- LaF₃(s) (P-3c1), etch reaction LaF3(s) + Hacnac(g) → LaF2(acnac)(g) + HF(g) (acnac = 4-iminopent-2-en-2-olate): RPBE//r2SCAN+rVV10 (remark: only r2SCAN+rVV10 has a lab check's verdict) overall reaction energy per atom removed 2.56 eV